1. InGaAlN3 (Imm2), Cd substituting for In, 1 in 5: LAK total magnetization of the cell 1 Bohr magnetons, highest spin moment of any atom 0.199 Bohr magnetons
2. ordered Hf0.75Zr0.25O2 (No. 25), substitutional yttrium impurity at the hafnium site (Y(Hf)) (site 1 of 2), 1 in 6: LDA (remark: doubtful) total magnetization of the cell 0.276 Bohr magnetons, highest spin moment of any atom 0.032 Bohr magnetons
3. calcite-type gallium borate, neutral vacancy on the boron sublattice (V(B)), 40-atom cell: LDA total magnetization of the cell 3 Bohr magnetons, highest spin moment of any atom 0.838 Bohr magnetons
4. LiCaP (P31m), Mg substituting for Li, 1 in 9: AM05 (remark: doubtful) total magnetization of the cell 0.393 Bohr magnetons, highest spin moment of any atom 0.026 Bohr magnetons
5. ordered Mg0.5Zn0.5O (No. 156), neutral vacancy on the zinc sublattice (V(Zn)) (site 2 of 2), 32-atom cell: r2SCAN total magnetization of the cell 2 Bohr magnetons, highest spin moment of any atom 0.406 Bohr magnetons
6. t-zirconia, substitutional niobium impurity at the zirconium site (Nb(Zr)), 1 in 8: vdW-DF total magnetization of the cell 1 Bohr magnetons, highest spin moment of any atom 0.777 Bohr magnetons
7. sanmartinite (zinc tungstate), substitutional phosphorus impurity at the oxygen site (P(O)) (2-fold site), 1 in 16: PBEsol total magnetization of the cell 1 Bohr magnetons, highest spin moment of any atom 0.268 Bohr magnetons
8. CdZnSSe (Pmm2), neutral Zn vacancy, 32-atom cell: r2SCAN (remark: doubtful: the moment doesn't fit the electron count, so bands are partly filled on this k-mesh) total magnetization of the cell 0.524 Bohr magnetons, highest spin moment of any atom 0.054 Bohr magnetons
9. cubic cesium zirconium iodide, substitutional barium impurity at the cesium site (Ba(Cs)), 25% Ba: LDA total magnetization of the cell 1 Bohr magnetons, highest spin moment of any atom 0.299 Bohr magnetons
10. BAl3P2As2 (P3m1), neutral P vacancy (next to 4 Al), 32-atom cell: PBEsol+D3(BJ) (remark: doubtful: the moment doesn't fit the electron count, so bands are partly filled on this k-mesh) total magnetization of the cell 0.777 Bohr magnetons, highest spin moment of any atom 0.045 Bohr magnetons
11. Sc2InAlN4 (No. 119), substitutional cadmium impurity at the scandium site (Cd(Sc)) (site 1 of 2), 1 in 8: r2SCAN (remark: doubtful) total magnetization of the cell 0.478 Bohr magnetons, highest spin moment of any atom 0.074 Bohr magnetons
12. hafnium silicate (No. 216), substitutional boron impurity at the silicon site (B(Si)), 1 in 4: PBE total magnetization of the cell 1 Bohr magnetons, highest spin moment of any atom 0.171 Bohr magnetons
13. molybdenum diselenide, substitutional vanadium impurity at the molybdenum site in a sheet, 14.3% V: r2SCAN total magnetization of the cell 1 Bohr magnetons, highest spin moment of any atom 0.632 Bohr magnetons
14. phenacite-type germanium nitride, neutral germanium-on-nitrogen antisite defect (Ge(N)) (site 2 of 2), 28-atom cell: PBEsol (remark: doubtful) total magnetization of the cell 0.500 Bohr magnetons, highest spin moment of any atom 0.089 Bohr magnetons
15. LaYTa2O8 (No. 5), neutral vacancy on the tantalum sublattice (V(Ta)) (site 1 of 2), 24-atom cell: AM05 total magnetization of the cell 5 Bohr magnetons, highest spin moment of any atom 1.085 Bohr magnetons
16. α-beryllium chloride (No. 72), substitutional selenium impurity at the chlorine site (Se(Cl)), 1 in 20: r²SCAN+D3(BJ) total magnetization of the cell 1 Bohr magnetons, highest spin moment of any atom 0.380 Bohr magnetons
17. sodium nitrite (No. 44), neutral vacancy on the sodium sublattice (V(Na)), 32-atom cell: PBE total magnetization of the cell 1 Bohr magnetons, highest spin moment of any atom 0.149 Bohr magnetons
18. barium aluminum tantalate (No. 123), neutral vacancy on the tantalum sublattice (V(Ta)), 40-atom cell: PBE total magnetization of the cell 5 Bohr magnetons, highest spin moment of any atom 0.459 Bohr magnetons
19. Li3NbS4 (No. 215), substitutional arsenic impurity at the sulfur site (As(S)), 6.25% As: rSCAN total magnetization of the cell 1 Bohr magnetons, highest spin moment of any atom 0.263 Bohr magnetons
20. GeSiO4 (P21/c), neutral Si vacancy, 36-atom cell: AM05 (remark: doubtful: the moment doesn't fit the electron count, so bands are partly filled on this k-mesh) total magnetization of the cell 3.433 Bohr magnetons, highest spin moment of any atom 0.387 Bohr magnetons
21. BaCa2NSb (No. 123), substitutional oxygen impurity at the nitrogen site (O(N)), 25% O: PBE (remark: doubtful) total magnetization of the cell 0.393 Bohr magnetons, highest spin moment of any atom 0.011 Bohr magnetons
22. 4H-silicon carbide, substitutional nitrogen impurity at the carbon site (N(C)) (site 2 of 2), 6.25% N: HSE03 (remark: doubtful) total magnetization of the cell 0.500 Bohr magnetons, highest spin moment of any atom 0.007 Bohr magnetons
23. Ga4TeSe2S (P3m1), P substituting for Se (site 1 of 2), 1 in 8: r2SCAN (remark: doubtful) total magnetization of the cell 0.305 Bohr magnetons, highest spin moment of any atom 0.033 Bohr magnetons
24. RbMg4ScAs4 (No. 10), neutral scandium self-interstitial (Sc(i)), 30-atom cell: PBEsol (remark: doubtful) total magnetization of the cell 0.227 Bohr magnetons, highest spin moment of any atom 0.055 Bohr magnetons
25. TiAlO3 (No. 161), neutral vacancy on the titanium sublattice (V(Ti)), 40-atom cell: HSE06 total magnetization of the cell 4 Bohr magnetons, highest spin moment of any atom 0.632 Bohr magnetons
26. ordered MoS1.5Se0.5 (No. 156), neutral molybdenum-on-sulfur antisite defect (Mo(S)) (site 3 of 3), 24-atom cell: r2SCAN (remark: doubtful) total magnetization of the cell 2 Bohr magnetons, highest spin moment of any atom 1.839 Bohr magnetons
27. GeSi2N4 (No. 6), neutral vacancy on the germanium sublattice (V(Ge)) (site 2 of 2), 28-atom cell: PBEsol total magnetization of the cell 4 Bohr magnetons
28. ordered Sc0.25Al0.75N (No. 156), substitutional silicon impurity at the aluminum site (Si(Al)) (site 1 of 3), 1 in 12: HSE03 (remark: doubtful) total magnetization of the cell 1 Bohr magnetons
29. BiFe2AlO6 (No. 146), substitutional lead impurity at the bismuth site (Pb(Bi)), 1 in 4: LDA+U total magnetization of the cell 1 Bohr magnetons, highest spin moment of any atom 4.101 Bohr magnetons
30. ordered Sn0.5Si0.5O2 (No. 65), substitutional bismuth impurity at the tin site (Bi(Sn)), 1 in 4: HSE06 (remark: doubtful) total magnetization of the cell 0.000 Bohr magnetons, highest spin moment of any atom 0.000 Bohr magnetons
31. CsHgSb (No. 194), substitutional germanium impurity at the antimony site (Ge(Sb)), 1 in 8: PBE0 (remark: doubtful) total magnetization of the cell 1 Bohr magnetons
32. ordered Sc0.5Al0.5N (No. 156), neutral copper interstitial (Cu(i)), 36-atom cell: PBE total magnetization of the cell 1 Bohr magnetons, highest spin moment of any atom 0.145 Bohr magnetons